Calculated properties

At the DD-PBE0 level, vacant O site in amorphous In–Ga–Zn oxide (In:Ga:Zn = 2:1:1) (171-atom sample no. 5) (remark: a learned potential made the glass; not checked against measurements; corrected for the glass's own relaxation) shows a transition level below conduction band (+2/0, between each charge's most stable site) of 0.42 eV. At the HSE06 level, N-doped amorphous In-Ga-O (one N_O, In:Ga = 2:1) (at an O site originally bonded to Ga at 1.81 Å, In at 2.14 Å, In at 2.28 Å) (remark: a learned potential made the glass; not checked against measurements, and a related check on crystals missed; a single hole may be bound too weakly; one site in one model) shows a transition level below conduction band (+1/0) of 0.97 eV, a transition level below conduction band (0/-1) of 0.32 eV, a transition level above valence band (+1/0) of 1.66 eV and a transition level above valence band (0/-1) of 2.32 eV.